Calculations on Ga3Sn in I4/mmm, tetragonal with r²SCAN yield an absorptive part ε2 of the interband dielectric function averaged from 800 to 2500 nm of 45.
Calculations on Ti5Sn3O in P6_3/mcm, hexagonal with r²SCAN yield an absorptive part ε2 of the interband dielectric function averaged from 800 to 2500 nm of 29.
Calculations on Tc3Pd in P6_3/mmc, hexagonal with r²SCAN yield an absorptive part ε2 of the interband dielectric function averaged from 800 to 2500 nm of 53.
With r²SCAN, we obtain for MgTaZn2 in P4/mmm an absorptive part ε2 of the interband dielectric function averaged from 800 to 2500 nm of 34.
With r²SCAN, we obtain for Ti6NbRu5 in Immm, orthorhombic an absorptive part ε2 of the interband dielectric function averaged from 800 to 2500 nm of 27.
Calculations on MoSi2-type Hf2Cu in I4/mmm, tetragonal with r²SCAN yield an absorptive part ε2 of the interband dielectric function averaged from 800 to 2500 nm of 38.
With r²SCAN, we obtain for NiCu5Au4 in P4/mmm, tetragonal an absorptive part ε2 of the interband dielectric function averaged from 800 to 2500 nm of 34.
Calculations on Hf2ZrIn3 in Cmmm, orthorhombic with r²SCAN yield an absorptive part ε2 of the interband dielectric function averaged from 800 to 2500 nm of 18.
With r²SCAN, we obtain for Sr2Au3GaGe4 in P-4m2, tetragonal an absorptive part ε2 of the interband dielectric function averaged from 800 to 2500 nm of 32.
Calculations on NbRh2Cu in P4/mmm, tetragonal with r²SCAN yield an absorptive part ε2 of the interband dielectric function averaged from 800 to 2500 nm of 27.
With r²SCAN, we obtain for Y2HfRh5B2 in P4/mbm, tetragonal an absorptive part ε2 of the interband dielectric function averaged from 800 to 2500 nm of 35.
Calculations on Ba2Pt6GaP in R-3m with r²SCAN yield an absorptive part ε2 of the interband dielectric function averaged from 800 to 2500 nm of 31.